First-principles data

A Si atom (bonded to 4 O at 1.56 to 1.69 Å; 2.9 Å from the defect's centre; 1.0 Å into the amorphous SiO2 from the interface) at an O vacancy with added Cl (charge +1; 0.1 Å into the amorphous SiO2 from the interface) in a stack of Hf0.5Zr0.5O2 (orthorhombic, (100) orientation) on SiO2 (amorphous) was studied in PBEsol ΔSCF on HSE06 geometries (remark: atoms' shifts narrowly missed their lab check; one small model of the interface; the alloy is an ordered stand-in; the frozen core made Si's shifts 12% too large in test molecules), where its silicon 2p binding energy minus its average over the interior of the amorphous SiO2 lacking the defect equals 0.31 eV, its initial-state component of the Si 2p binding-energy shift, referenced to the average peak position inside the pristine a-SiO2 equals 0.78 eV and its final-state contribution to the Si 2p core-level shift relative to the mean line inside defect-free amorphous SiO2 equals -0.47 eV.

Within PBEsol + Landauer transport, Mg at the Σ5 (310)[001] symmetric tilt grain boundary in bcc W (substituting for W, 1.26 solute atoms per nm²) (remark: the same calculation in r2SCAN missed its lab check on pure metals' clean boundaries; may not be converged) is found to have an impurity-induced excess boundary resistance (resistance × area) of 0.2 fΩ m², an area-specific resistance of 1.23 fΩ m², an electron reflection coefficient R (mean) of 53.8 % and a specific Landauer conductance (per unit area) of 0.4392 ×10¹⁵ S/m².

interstitial hydrogen near the interface between amorphous La2O3 and the underlying amorphous SiO2 (5.5 Å into the amorphous La2O3 from interface 1, bonded to 1 La + 1 O at charge +2, bonded to 4 La at charge -1) was studied in TASK (remark: one site in one model; includes a wider rearrangement of the stack; the H stays a proton, with its electrons on the stack's own atoms; not converged with the cell's size; its depth differs with its charge; the same calculation in HSE06 missed its lab check), where its effective correlation energy U_eff at charge state +1 equals 4.15 eV and its effective correlation energy U_eff at charge state 0 equals -2.66 eV.

Within transition-state theory with Eckart tunneling on PBE0-D3(BJ)//ωB97X-D3(BJ), the bimolecular gas-phase exchange SiH(OCH3)3 + BH3 → SiH2(OCH3)2 + BH2OCH3 (remark: not checked against measurements; overstated, as the saddle lies below the reactants) is found to have a log10 k at 100 °C (high-pressure limit, k in cm³ molecule⁻¹ s⁻¹) of -12.8, a log10 k at 200 °C (high-pressure limit, k in cm³ molecule⁻¹ s⁻¹) of -13.1, a log10 k at 300 °C (high-pressure limit, k in cm³ molecule⁻¹ s⁻¹) of -13.3 and a log10 k at 400 °C (high-pressure limit, k in cm³ molecule⁻¹ s⁻¹) of -13.4.

a regular As-As bond with added H near the interface of Al2O3 on As-terminated In0.5Ga0.5As(001) (1.2 Å into the In0.5Ga0.5As from interface 2, the lower As-terminated (001) face of In0.5Ga0.5As against Al2O3) was studied in DFT-HSE06 (remark: one site in one model; a lower state of another sort isn't counted; the passivant doesn't stay bonded at the defect; not checked against measurements), where its E_bind(H) (relative to the isolated atom, ε_F at the VBM of In0.5Ga0.5As, positive if exothermic) equals 3.00 eV, its energy released on binding a free H atom with the Fermi level in the middle of the In0.5Ga0.5As band gap equals 2.74 eV and its hydrogen binding energy referenced to the isolated atom in the n-type limit (Fermi energy at the CBM of In0.5Ga0.5As, positive if favorable) equals 2.48 eV.

A Hg-for-Ge substitution in rutile GeO2 (P42/mnm, no. 136) (charge -1, spin 1/2, about D2h symmetry, nucleus: Ge with 6 O at 1.86 to 1.91 Å, 5.77 Å from the atom with the most spin, mean of 2 alike) was studied in DD-PBE0 on HSE06 geometries (remark: the isotropic part lacks core polarization), where its a_iso(⁷³Ge) equals 0.83 MHz and its b(⁷³Ge) (hyperfine tensor with A∥ = a + 2b) equals -0.03 MHz.

Within LAK ΔSCF on r2SCAN geometries, an O atom (neighbours Ga at 1.82 Å (which has 4 O), Ga at 1.84 Å (4 O), In at 2.24 Å (6 O); 1.98 Å from the defect) at an O vacancy (charge +2; the missing O was bonded to 1 In and 2 Ga; nearest metals Ga at 2.2 Å, Ga at 2.3 Å, In at 2.5 Å, Ga at 2.8 Å and Ga at 3.6 Å) in a-InGaO (In:Ga = 1:1) (remark: not checked against measurements; a learned potential made the glass; without the cell's charged background, about 0.2 eV higher per unit of positive charge) is found to have an O 1s chemical shift in binding energy, referenced to the average of all O sites in the defect-free film of 1.26 eV.

A missing Hf atom complexed with interstitial H in m-HfO2 (net spin 0 μB at charge +1 and 1 μB at charge 0, in a metastable form at charge +1) was studied in DFT-HSE06 (remark: may be a broken-symmetry spin state; the host itself traps this carrier about as well), where its transition level ε(+/0) measured from the VBM equals 0.21 eV and its transition level ε(+/0) measured down from the CBM equals 5.51 eV.